Computed values

According to r²SCAN, NiSbS [P213] has a mass per unit volume of 6.76 g/cm^3, a formation energy with respect to competing phases of -13 meV atom⁻¹, an E_coh of 3.73 eV per atom and a N(E_F) of 0.40 per eV per atom. In the lab, NiSbS (P213) shows a density of 6.65 g/cm³ (ullmannite, specific gravity of mineral).
At the r²SCAN level, Pd2SrSi2 [I4/mmm] shows a mass per unit volume of 6.40 g/cm^3, a formation energy with respect to competing phases of -13 meV atom⁻¹, an E_coh of 4.63 eV per atom and a N(E_F) of 0.53 per eV per atom.
At the r²SCAN level, Zr3C [P63/mmc] shows a mass per unit volume of 6.30 g/cm^3, a formation energy with respect to competing phases of 53 meV atom⁻¹, an E_coh of 6.67 eV per atom and a N(E_F) of 0.50 per eV per atom.
At the r²SCAN level, InS2H [P3m1] shows a mass per unit volume of 3.70 g/cm^3 and an E_coh of 3.15 eV per atom.
According to PBEsol, BaPdH2 [P4/mbm] has a mass per unit volume of 6.71 g/cm^3 and a N(E_F) of 0.12 per eV per atom.
According to r2SCAN+rVV10, Ca5Hg3O4Br8 [Pm] has a mass per unit volume of 5.06 g/cm^3, a formation energy with respect to competing phases of 32 meV atom⁻¹ and an E_coh of 3.73 eV per atom.
At the optB86b-vdW level, SrSbI [P4/nmm] shows a mass per unit volume of 5.59 g/cm^3 and a N(E_F) of 0.183 per eV per atom.
According to r²SCAN, perovskite sodium metaantimonate [Pnma] has a mass per unit volume of 5.67 g/cm^3, a formation energy with respect to competing phases of 49 meV atom⁻¹ and an E_coh of 4.17 eV per atom. When NaSbO3 (brizziite, R-3) is measured, the density is 4.95 g/cm³ (calculated from X-ray cell).
At the r²SCAN level, Be2ZnN2 [P-3m1] shows a mass per unit volume of 4.81 g/cm^3.
According to PBEsol, CaCu2Ga2 [I4/mmm] has a mass per unit volume of 5.93 g/cm^3 and a N(E_F) of 0.44 per eV per atom.
At the r²SCAN level, ZnLi2Ge [F-43m] shows a mass per unit volume of 4.45 g/cm^3, a formation energy with respect to competing phases of 25 meV atom⁻¹ and an E_coh of 2.49 eV per atom. In the lab, ZnLi2Ge (low-temperature β, Li2ZnSi type, P-3m1) shows a density of 3.77 g/cm³ (X-ray density, X-ray diffraction).
At the r2SCAN+rVV10 level, ordered KBr0.5Cl0.5 [R-3m] shows a mass per unit volume of 2.47 g/cm^3, a formation energy with respect to competing phases of 3 meV atom⁻¹ and an E_coh of 3.29 eV per atom.
At the optB86b-vdW level, TlGe3TeBr5 [P3m1] shows a mass per unit volume of 5.22 g/cm^3 and a formation energy with respect to competing phases of 94 meV atom⁻¹.
According to r²SCAN, Be3Ir [P63/mmc] has a mass per unit volume of 9.58 g/cm^3, a formation energy with respect to competing phases of 76 meV atom⁻¹, an E_coh of 5.08 eV per atom and a N(E_F) of 0.26 per eV per atom.
According to r²SCAN, Sr2CdWO6 [P21/c] has a mass per unit volume of 6.90 g/cm^3, a formation energy with respect to competing phases of -14 meV atom⁻¹ and an E_coh of 5.60 eV per atom.
According to r²SCAN, Na2TlBi [Pmmn] has a mass per unit volume of 6.75 g/cm^3, a formation energy with respect to competing phases of -31 meV atom⁻¹ and an E_coh of 2.01 eV per atom.
According to PBEsol, zirconium diantimonide (ZrSb2) [P4/nmm] has a mass per unit volume of 7.79 g/cm^3 and a N(E_F) of 0.42 per eV per atom.
According to rev-vdW-DF2, IBrCl [P21/c] has a mass per unit volume of 3.97 g/cm^3 and a formation energy with respect to competing phases of 49 meV atom⁻¹.
According to r2SCAN+rVV10, TlPb2InS4 [Cmmm] has a mass per unit volume of 7.12 g/cm^3 and an E_coh of 3.60 eV per atom.
According to PBE, Ga2BaGe2 [I4/mmm] has a mass per unit volume of 5.81 g/cm^3, a formation energy with respect to competing phases of 51 meV atom⁻¹, an E_coh of 3.29 eV per atom and a N(E_F) of 0.41 per eV per atom.
According to r2SCAN+rVV10, CrGaCoS4 [P3m1] has a mass per unit volume of 3.93 g/cm^3, a formation energy with respect to competing phases of 83 meV atom⁻¹ and an E_coh of 4.20 eV per atom.
At the r²SCAN level, Bi7PdNa8Sb2 [Pm] shows a mass per unit volume of 6.75 g/cm^3, a formation energy with respect to competing phases of 23 meV atom⁻¹, an E_coh of 2.25 eV per atom and a N(E_F) of 0.32 per eV per atom.
At the r²SCAN level, AlCs2As3O12 [R-3m] shows a mass per unit volume of 5.14 g/cm^3, a formation energy with respect to competing phases of 312 meV atom⁻¹, an E_coh of 4.00 eV per atom and a N(E_F) of 0.47 per eV per atom.
According to r2SCAN+rVV10, VCuRb2S4 [Fddd] has a mass per unit volume of 3.31 g/cm^3 and an E_coh of 4.09 eV per atom.
At the r²SCAN level, LiPdIn4 [Pmma] shows a mass per unit volume of 7.07 g/cm^3, a formation energy with respect to competing phases of 53 meV atom⁻¹, an E_coh of 2.88 eV per atom and a N(E_F) of 0.18 per eV per atom.
According to r2SCAN+rVV10, KCsO [P4/nmm] has a mass per unit volume of 4.41 g/cm^3, a formation energy with respect to competing phases of 15 meV atom⁻¹ and an E_coh of 2.71 eV per atom.
At the r2SCAN+D4 level, PoS2 [P-3m1] shows a mass per unit volume of 5.72 g/cm^3 and a formation energy with respect to competing phases of -61 meV atom⁻¹.
At the r²SCAN level, Sc2TcAg2 [I4/mmm] shows a mass per unit volume of 7.44 g/cm^3 and a formation energy with respect to competing phases of 29 meV atom⁻¹.
According to r2SCAN+rVV10, RbCuS [Pnma] has a mass per unit volume of 3.15 g/cm^3 and an E_coh of 3.51 eV per atom.
At the r2SCAN+rVV10 level, Al2SeS4 [I4/m] shows a mass per unit volume of 2.91 g/cm^3, a formation energy with respect to competing phases of 90 meV atom⁻¹ and an E_coh of 4.02 eV per atom.
According to PBEsol, La5Pt2 [C2/c] has a mass per unit volume of 8.64 g/cm^3 and a N(E_F) of 1.15 per eV per atom.
According to r2SCAN+D4, RhTe3 [C2/m] has a mass per unit volume of 7.45 g/cm^3, a formation energy with respect to competing phases of 40 meV atom⁻¹ and a N(E_F) of 0.36 per eV per atom.